Simulation summary

Within LDA, mitrofanovite Pt3Te4 is found to have an average DOS within approximately ±0.4 eV of the Fermi level of 0.332 states/eV per atom.

A neutral Ge-on-Si antisite (GeSi) (site 2 of 3) in triclinic Si3GeO8 [P1] (24-atom cell, from the pure elements) was studied in MACE-MPA-0 (machine-learned potential), where its formation energy E_f equals 3.62 eV.

O substituting for H in fluorite-type ScH2 [Fm-3m] (12.5% O) was studied in SCAN, where its average DOS within approximately ±0.4 eV of the Fermi level equals 0.303 states/eV per atom.

orthorhombic Ti2GaAl [Pmmm] was studied in PBE, where its average volume per atom equals 16.0 Å³/atom.

Within r²SCAN+D3(BJ), a two-dimensional structure of monoclinic Sb6SSe2Te6 [Cm] (2 layers) (remark: doubtful) is found to have an E_vac − E_VBM of 4.48 eV.

Within vdW-DF, the (010) surface of NiAgAl2 [C2/m] (5.7 Å film) is found to have an E_vac − EF of 4.07 eV.

trigonal AlBN2 [P3m1] was studied in optB86b-vdW, where its calculated maximum gap around the Fermi energy equals 3.720 eV and its calculated electronic gap between occupied and empty levels equals 3.720 eV.

Within LDA, rhombohedral In5P4As [R3m] is found to have a calculated Eg of 0.00 eV.

A sheet of β-GaSe [P63/mmc] (1 layer) was studied in PBE+D3(BJ), where its EA equals 3.79 eV. When GaSe (phase not stated) is measured, the electron affinity is 3.35 eV.

rhombohedral Bi3FeNi2S8 [R-3m] was studied in PET-OMat-S (machine-learned potential), where its isotropic shear modulus μ (Hill approximation) equals 27.39 GPa, its VRH Young's modulus equals 70.84 GPa, its elastic stiffness coefficient c11 equals 89.32 GPa, its elastic stiffness coefficient c12 equals 37.88 GPa, its elastic stiffness coefficient c13 equals 38.92 GPa and its elastic stiffness coefficient c33 equals 105.1 GPa.

The (0001) surface of WSiGe [P3212] (4.5 Å film) was studied in r²SCAN (remark: doubtful: this method may have relaxed the cell to another structure than the given one), where its E_vac − EF equals 4.43 eV.

Within PBEsol, the (100) surface of Pb2SnSe2Te [Imm2] (6.5 Å film) (remark: doubtful) is found to have an E_vac − EF of 4.31 eV.

The (100) surface of TiMo [Cmmm] (7.9 Å film) was studied in LDA (remark: doubtful: it includes the strain energy of another functional's geometry), where its surface formation energy equals 2.79 J/m².

Within PBEsol, a sheet of BC15 (far pair) (remark: doubtful: the k-mesh, or the interpolation on it, may be too coarse) is found to have an energy of the pair relative to the two isolated defects of -0.123 eV.

Within PBEsol, monoclinic BaBi2Cl8 [C2/m] is found to have a Bi–neighbour distance averaged over the 8 closest atoms of 2.829 Å.

The (010) surface of HfNbO4 [Pmmn] (3.6 Å film) was studied in PBE, where its surface formation energy equals 0.66 J/m².

Within SCAN, the neutral W vacancy (VW) in 2H-WSe2 (under +0.8% of biaxial strain in the (0001) plane, 24-atom cell) is found to have a total spin moment per cell of 1.982 Bohr magnetons and a largest on-site spin moment of 0.268 Bohr magnetons.

Within PBE, orthorhombic TiNiSi2 [Pmn21] is found to have an average DOS within approximately ±0.2 eV of the Fermi level of 0.379 states/eV per atom.

Within PBEsol, rhombohedral AgBiO2 [R-3m] is found to have an average volume per atom of 18.1 Å³/atom.

The (10-10) face of wurtzite AlN (5.4 Å film) was studied in PBE, where its surface formation energy equals 1.98 J/m².

Within LDA, the (11-20) face of trigonal RuWN2 [P3m1] (4.2 Å film) is found to have an E_vac − EF of 4.31 eV.

Within MACE-MPA-0 (machine-learned potential), a substitutional Sb impurity at the As site (SbAs) (next to 6 Zr) in hexagonal HfZrAs2 [P-6m2] (1 in 16) is found to have a substitutional energy of 0.86 eV.

A neutral Ti vacancy (site 2 of 3) in Ti4Pt4Ge3Si [Amm2] (24-atom cell) was studied in PBEsol, where its average displacement of first-nearest-neighbor atoms away from the defect site equals -0.013 Å and its displacement d_max of the most displaced host atom equals 0.040 Å.

Within r²SCAN, a substitutional Ag impurity at the Cu site (AgCu) (site 1 of 3) in trigonal AuCuSn2 [P312] (16.7% Ag) is found to have a cell length a of 7.389 Å, a lattice constant c of 5.373 Å, a mean dopant–neighbour distance over the 8 closest atoms of 2.861 Å and a change in cell volume per atom of 1.701 %.

A two-dimensional structure of hexagonal InGaSSe [P63mc] (1 layer) was studied in r²SCAN+D3(BJ) (remark: doubtful), where its EA equals 3.77 eV.

A substitutional Ga impurity at the Si site (GaSi) (site 1 of 2) in tetragonal SnSi4Ge5 [I-4m2] (1 in 12) was studied in r²SCAN+rVV10 (remark: doubtful: it includes the strain energy of another functional's geometry), where its substitutional energy equals 0.04 eV.

A sheet of HfZrS4 [C2/m] (2 layers) was studied in optB88-vdW (remark: doubtful), where its conduction-band effective mass equals 0.51 m0.

Within PET-OMat-S (machine-learned potential), the (10-10) face of C14 HfAl2 (4.5 Å film) is found to have a surface formation energy of 1.59 J/m².

Within LDA, a substitutional N impurity at the C site (NC) (next to 6 Mo) in trigonal TaNbMo2C2 [P3m1] (8.33% N) is found to have a cell length a of 3.063 Å, a lattice constant c of 18.90 Å, a mean dopant–neighbour distance over the 6 closest atoms of 2.095 Å and a change in cell volume per atom of -0.034 %.

A substitutional Sc impurity at the Cr site (ScCr) in rutile CrO2 [P42/mnm] (1 in 8) was studied in PBEsol, where its cell length a equals 4.447 Å, its lattice constant c equals 2.902 Å, its mean dopant–neighbour distance over the 6 closest atoms equals 2.041 Å and its change in cell volume per atom equals 2.847 %.

A substitutional Ni impurity at the Si site (NiSi) in rhombohedral Ir4SiGe3 [R3] (1 in 4) was studied in PBEsol, where its cell length a equals 6.810 Å, its lattice constant c equals 8.406 Å, its mean dopant–neighbour distance over the 13 closest atoms equals 2.788 Å and its change in cell volume per atom equals -0.144 %.

Within PBE, the neutral Cu vacancy (VCu) in C16 Al2Cu (24-atom cell) is found to have an average displacement of first-nearest-neighbor atoms away from the defect site of -0.056 Å and a displacement d_max of the most displaced host atom of 0.082 Å.